Co on Ga's site in beta-Ga2O3 (C2/m) (on the Ga site with 6 O neighbours at a mean 2.00 Å, net spin 0 μB at charge 0 and 1 μB at charge -1, in a metastable form at charge -1) was studied in HSE06 (remark: the spin is unsure; a lower electronic state was found; the host also self-traps holes; such energies were too low in their lab check), where its vertical emission energy for radiative hole capture at charge state -1 equals 1.96 eV. The barium-sulfur pair (Ba_{Hf}–S_{O}) in monoclinic HfO2 (charge +4, at a 3-fold site of O, C1 symmetry, atom: the defect's S, with 3 O, 3 Hf and 1 Ba as neighbours) was studied in r²SCAN, where its ωE (stiffest axis, all other atoms clamped) equals 659 cm⁻¹, its second-highest vibrational wavenumber from the single-atom partial Hessian (all other atoms frozen) equals 616 cm⁻¹ and its Einstein wavenumber along the softest principal axis (all other atoms fixed) equals 560 cm⁻¹. Within HSE06, the indium-vacancy pair (In_{Ga}–V_{N}) in GaN (charge 0, spin 1/2, about Cs symmetry, nucleus: Ga with 3 N at 1.93 to 1.97 Å, 3.32 Å from the atom with the most spin, mean of 2 alike) (remark: the isotropic part lacks core polarization) is found to have a ⁶⁹Ga principal hyperfine coupling constant (smallest in magnitude) of 543 MHz, a ⁶⁹Ga principal hyperfine coupling constant (second largest in magnitude) of 543 MHz and a ⁶⁹Ga A-tensor eigenvalue of largest magnitude of 622 MHz. Cl occupying an interstitial site at a ⟨100⟩ dislocation of edge character in cubic Mo (Im-3m) (dislocation with b = ⟨100⟩ lying along ⟨011⟩ in the (011) slip plane, defect–image distance 8.9 Å along the line) was studied in GGA-PBEsol, where its Cl nearest-neighbour distance at the dislocation core equals 2.42 Å, its Loewdin partial charge of the chlorine atom at the dislocation core equals 0.13 e, its separation between the most favourable binding site and the centre of the dislocation core equals 1.2 Å and its ΔV/V (Voronoi) of its most favorable site in the clean core equals 10.3 %. An O atom (bonded to 1 In and 2 Ga; 3.63 Å from the defect) at an O vacancy with one H 2.4 Å away (charge -1; as H on metal; the missing O was bonded to 2 Ga and 1 Zn; the metals nearest to the vacant site are Zn at 1.4 Å, Ga at 1.4 Å, Ga at 2.0 Å, Zn at 3.4 Å and Zn at 3.7 Å) in melt-quenched amorphous InGaZnO4 (quench rate 3 K/ps) was studied in r²SCAN (remark: such values missed their lab check; a learned potential made the glass; it may ionize in a larger cell; metals trap two of the electrons, and in HSE06 such forms are almost never as stable as charge +1), where its oxygen-17 quadrupolar coupling C_Q equals 5.25 MHz and its η (EFG) equals 0.45. Within harmonic transition-state theory on rev-vdW-DF2, Cl loss from SiHCl3* to give SiHCl2* and Cl* on the Si-terminated (112) facet of tetragonal-phase MoSi2 already carrying 5.6 I adatoms per nm² (A = 1.24 nm²) (remark: this method missed its lab check on clean surfaces' barriers; the surface itself rearranges; the layer rearranges into a higher form than its reference, and a lower one may exist; the barrier may be too high, as the path starts above the reactants' lowest state; the search may have missed a lower arrangement of the layer) is found to have a base-10 logarithm of the per-site reverse rate constant in s⁻¹ at 300 °C and unit coverages of 2.2. Within PBEsol ΔSCF on r2SCAN+rVV10 geometries, a C atom (bonded to 2 H, O and C) of intact adsorbed EtOH on amorphous Si3N4 terminated with 4.3 F and 4.3 NH per nm² (surface concentration Γ = 0.86 nm⁻²) (remark: its lab check passed, but had no case like this; one small patch, and a learned potential made the glass; the surface is metastable, as it has a lower form) is found to have an EB(C 1s) (adsorbate-free surface E_vac = 0, calibrated to one experimental line) of 292.13 eV. the reaction Ru(C2H5)Cp(CO)2* → Ru(cyclo[CCHCHCHCH])(C2H5)(CO)2* + H* on Ru(0001) precovered with 5.0 O per nm² (1.59 nm² cell) was studied in harmonic transition-state theory on r2SCAN+rVV10//rev-vdW-DF2 (remark: the same calculation in rev-vdW-DF2 missed its lab check on clean surfaces' barriers; may be too fast, as any rise to the separated fragments isn't counted), where its log10(k1/s⁻¹), forward step, T = 200 °C equals 8.7, its log10(k1/s⁻¹), forward step, T = 300 °C equals 9.3 and its log10(k1/s⁻¹), forward step, T = 400 °C equals 9.7. a 6-atom Zn cluster on α-cristobalite SiO2(101) with 2.4 OSiMe3 and 2.4 OH per nm² (lowest form found, unreacted with the surface) was studied in GGA-PBEsol (remark: the same calculation in r2SCAN+rVV10 missed its lab check; an atom lies within the surface; may include a change of the surface itself; includes the cost of raising sunken adatoms to the surface), where its energy released per atom when isolated adatoms aggregate into the cluster (positive if exothermic) equals 0.36 eV and its E_detach (one atom to an isolated adatom) equals 0.39 eV. Within rev-vdW-DF2, an ordered monolayer of the aminosilane C14H16F17NSi (O-H* + R-SiMe2(NMe2) → O-SiMe2R* + HNMe2, R = 1H,1H,2H,2H-perfluorodecyl) on hydroxylated alpha-phase Al2O3 (1-102) carrying terminal OH at 4.1 nm⁻² and bridging OH at 4.1 nm⁻² (2.74 molecules/nm², 2 per cell) (remark: not checked against measurements) is found to have a ΔE_rxn per molecule (vs uncoated surface + gas, negative if favourable) of -1.40 eV and a SAM formation energy per area vs the unfunctionalized surface and gas-phase precursor (favorable when negative) of -3.8 eV/nm². Within r2SCAN+rVV10, the etch step *NH + HI(g) → I (held as an anion, near the surface but with no covalent bond to it) + *NH-H (HI splitting its H-I bond) on AlN(10-10) facet whose top Al atoms each carry one OH and whose top N atoms each carry one H (in-plane cell area of 0.93 nm²) (remark: other bonds change too; the surface is metastable, as it has a lower form) is found to have a ZPE(product) − ZPE(separated reactants) of 0.13 eV. Be on Mo's site in 3R-MoS2 (R3m) was studied in r2SCAN+rVV10 with HSE06 band edges (remark: a further charge may be stable), where its most positive stable charge state equals 0.00 e. Copper on the germanium site in tetragonal GeO2 (charge -2, spin 1/2, about C2h symmetry, nucleus: Ge with 6 O at 1.79 to 1.93 Å, 3.44 Å from the atom with the most spin, mean of 4 alike) was studied in DD-PBE0 on HSE06 geometries (remark: the isotropic part lacks core polarization), where its ⁷³Ge isotropic HF parameter a equals 0.91 MHz and its ⁷³Ge dipolar hyperfine constant T (A∥ = a_iso + 2T) equals -0.06 MHz. The aluminum-gold pair (Al_{Si}–Au_{Si}) in Si (charge 0, spin 1, about C3v symmetry, nucleus: Si with 4 Si at 2.35 to 2.36 Å, 7.73 Å from the atom with the most spin, mean of 6 alike) was studied in r2SCAN on HSE06 geometries (remark: the ground state is unsure), where its net spin within the atom's Voronoi cell equals 0.014 electrons. Within a collision-limit estimate on PBE0-D3(BJ), the gas-phase reaction LaCp2Et → LaCp2 + Et (remark: not checked against measurements) is found to have a log10 of an upper bound on the high-pressure rate constant in s⁻¹ at 200 °C of -7.6, a log10 of an upper bound on the high-pressure rate constant in s⁻¹ at 300 °C of -3.0 and a log10 of an upper bound on the high-pressure rate constant in s⁻¹ at 400 °C of 0.3. Within PBEsol on r2SCAN geometries, the recoil ejection of Cl from the surface of initially bare Al(110), then modified (added Cl: 6.7 per nm²) (kick along the outward normal to the Cl atom, which has 1 Cl-Al bond to the surface and is outermost, 0.90 nm² cell at 0 K) (remark: the same calculation in r2SCAN missed its lab check on differences between elements' cohesive energies) is found to have an unrelaxed binding energy of Cl (cost of removal as a neutral atom, all atoms fixed) of 3.85 eV. Vanadium on the zirconium site in cubic ZrN (Fm-3m) was studied in r²SCAN, where its net Bader charge of vanadium equals 1.44 e, its V magnetic moment equals 2.01 μB, its relaxation volume ΔV_rel equals -4.1 Å³ and its minimum V-N distance equals 2.26 Å. A surface Ir atom (bonded to 9 Ir, and to N of the adsorbate; 0.1 Å above the adsorbate-free surface's top heavy atom; one of 2 alike) beside the adsorbed product of the step NH2* → NH* + H* (earlier: NH2 is adsorbed alone) on clean Ir(111) (surface concentration Γ = 0.98 nm⁻²) was studied in RPBE ΔSCF on r2SCAN+rVV10 geometries (remark: the product may have lower forms), where its Ir 4f7/2 binding energy (referenced to the Fermi level, calibrated to one measured line) equals 60.62 eV and its Ir 4f7/2 relative binding energy (substrate line set to zero) equals -0.19 eV. Within rev-vdW-DF2, an ordered monolayer of the thiol C6H6S (R-SH → RS* + ½ H2, R = phenyl) on clean Rh(111) (4.6 molecules/nm², 2 per cell) (remark: this kind of calculation missed its lab check; such tilts were far too large) is found to have a mean tilt angle θ of the tails relative to the surface normal of 16.5 °. Interstitial Ta in NbSi2 (P6222) was studied in optB86b-vdW on r2SCAN geometries (remark: not checked against measurements; it pushes an atom of Nb off its site), where its solution energy of Ta relative to bulk Ta equals 4.61 eV. Within r²SCAN, a Zn atom (neighbours O at 1.93, 1.94 and 1.96 Å; H at 1.68 Å; nearest metal Zn at 2.70 Å; 1.68 Å from the defect) at interstitial H (charge -1; as H on metal; nearest metals Zn at 1.7 Å, In at 1.9 Å, Zn at 2.2 Å, In at 2.5 Å and Zn at 2.9 Å) in amorphous indium-zinc oxide (1:3 In:Zn) (remark: such values missed their lab check; a learned potential made the glass; usually not the lowest form at this charge; the sign means little, as η is near 1) is found to have a nuclear quadrupole coupling constant C_Q of ⁶⁷Zn of 18.9 MHz and a η (EFG) of 0.91. Within DD-r2SCAN, O on C's site in C (Fd-3m) (net spin 1 μB at charge +1 and 0 μB at charge 0) (remark: the spin is unsure; may be a broken-symmetry spin state; such values missed their lab check) is found to have a Franck–Condon energy EFC in final charge state +1, from the ground-state geometry of initial charge state 0 of 0.78 eV, a Huang–Rhys factor on the q = +1 potential energy surface, starting from the q = 0 structure of 9.8, an effective mode energy in charge state +1, one-dimensional +1/0 configuration coordinate of 80 meV, a Franck–Condon energy EFC in final charge state 0, from the ground-state geometry of initial charge state +1 of 1.17 eV, a Huang–Rhys factor on the q = 0 potential energy surface, starting from the q = +1 structure of 15 and an effective mode energy in charge state 0, one-dimensional +1/0 configuration coordinate of 80 meV. The magnesium-nitrogen pair (Mg_{Al}–N_{O}) in rhombohedral AlLaO3 (R-3c) (most favourable atomic arrangement for each defect charge) was studied in HSE06 (remark: rough, as the host's stress is far from linear; the supercell may bias an open shell's anisotropy; not checked against measurements), where its lowest of the three principal elastic dipole components, charge +3, Fermi level pinned to the VBM (positive = lattice dilation) equals 8.1 eV, its intermediate principal double-force moment of the defect (elastic dipole, positive = expansive), charge +3, Fermi level at the top of the valence band equals 23.5 eV and its largest eigenvalue of the defect force-dipole tensor at charge +3, with the Fermi level at the valence band edge (positive when the defect expands the lattice) equals 38.1 eV. SiH3Cl adsorbed on Sc/Si-terminated ScSi(010) (axes c < a < b) was studied in optB88-vdW//rev-vdW-DF2 (remark: the same calculation in rev-vdW-DF2 missed its lab check on binding energies; some starts fell apart, so it may be short-lived), where its harmonic ΔG_ads at 200 °C, 10 Pa equals -0.08 eV, its harmonic ΔG_ads at 300 °C, 10 Pa equals 0.17 eV and its harmonic ΔG_ads at 400 °C, 10 Pa equals 0.42 eV. Intact adsorbed SiH2(NEt2)2 on hydroxylated (-111) surface of monoclinic ZrO2 with 4.5 bridging OH groups per nm² (surface concentration Γ = 0.75 nm⁻²) was studied in r2SCAN on r2SCAN+rVV10 geometries (remark: a bond of the surface opens), where its E_vac(with adsorbate) − E_vac(without adsorbate) equals -0.26 eV. Interstitial H (charge 0; as H on metal; nearest metals Zn at 1.8 Å, Zn at 1.9 Å, In at 2.1 Å, Zn at 2.1 Å and In at 3.2 Å) in amorphous mixed oxide of indium, gallium and zinc in the atomic proportions 5:1:6 was studied in HSE06 (remark: not checked against measurements; a learned potential made the glass; the structure isn't a minimum in HSE06), where its E(q) − ½[E(q−1) + E(q+1)], positive when this form is never stable, hydride only at -1 equals 2.20 eV. Within HSE06 on r2SCAN geometries, an O atom (bonded to 2 Ga; 3.37 Å from the defect) at interstitial H (charge -1; as H on metal; nearest metals Ga at 1.8 Å, In at 2.1 Å, In at 2.4 Å, In at 3.3 Å and Ga at 3.5 Å) in amorphous indium-gallium oxide (1:2 In:Ga) (remark: such values missed their lab check; a learned potential made the glass; usually not the lowest form at this charge; includes a lasting rearrangement of the glass; the sign means little, as η is near 1) is found to have an oxygen-17 quadrupolar coupling C_Q of 5.07 MHz. An O atom (bonded to 3 In at 2.06 to 2.13 Å) in amorphous In-Ga-Zn oxide (In:Ga:Zn = 3:2:1) (defect-free, quenched sample 6) was studied in LAK on r2SCAN geometries (remark: such values missed their lab check; a learned potential made the glass), where its oxygen-17 quadrupolar coupling C_Q equals 5.13 MHz. Within r2SCAN with semicore states, an O atom (bonded to 3 In and 1 Zn at 2.05 to 2.27 Å) in amorphous indium-zinc oxide (2:1 In:Zn) (quenched sample no. 4, free of defects) (remark: such values missed their lab check; a learned potential made the glass) is found to have an oxygen-17 quadrupolar coupling C_Q of 3.64 MHz. Within r2SCAN molecular dynamics, the recoil ejection of O from the surface of chlorinated rutile TiO2(110), with 2.6 terminal Cl and 2.6 bridging Cl per nm² (T = 0 K, cell area A = 1.15 nm², outward recoil ⊥ surface, O bound to 2 substrate Ti atoms, height −1.26 Å relative to the topmost atom) (remark: not checked against measurements) is found to have an outward E_kin of O after escape (estimate for 8.582 eV recoil) of 0.29 eV and an outward E_kin of O after escape (estimate for 11.32 eV recoil) of 3.15 eV. Within r2SCAN+rVV10 on rescaled r2SCAN geometries, interstitial F in Zr (P63/mmc) (under 1 bar each of HF and H2, if no compound forms) (remark: not checked against measurements; beyond the dilute limit, so only a formal value) is found to have a base-10 logarithm of the solid solubility of fluorine at 100 °C in atoms per matrix atom of 16.9, a base-10 logarithm of the solid solubility of fluorine at 400 °C in atoms per matrix atom of 7.4 and a base-10 logarithm of the solid solubility of fluorine at 800 °C in atoms per matrix atom of 3.1. Within LDA, the antipolar Pbca phase of Hf0.75Zr0.25O2 with Ba substituted on 3.12% of the cation sites and 1.56% of the O sites vacant for charge compensation (fully relaxed, single Hf23Zr8BaO63 SQS) (remark: not checked against measurements) is found to have a relative energy (polar Pca2_1 phase = 0) of -18.3 meV per formula unit.